compound & space group & method & result \\
\hline
orthorhombic Cu2PtS4 & #74 & r2SCAN meta-GGA & dNN(Cu–S) 2.26 Å; dNN(Pt–S) 2.38 Å \\
tetragonal MgNb2Rh3 & #123 & r2SCAN meta-GGA & dNN(Nb–Rh) 2.70 Å; dNN(Mg–Rh) 2.72 Å \\
tetragonal Sc5PdZn4 & #123 & r2SCAN meta-GGA & dNN(Sc–Pd) 2.85 Å; dNN(Sc–Zn) 2.87 Å \\
orthorhombic CaAuGa & #44 & r2SCAN meta-GGA & dNN(Au–Ga) 2.62 Å; dNN(Ca–Au) 3.08 Å; dNN(Ca–Ga) 3.10 Å \\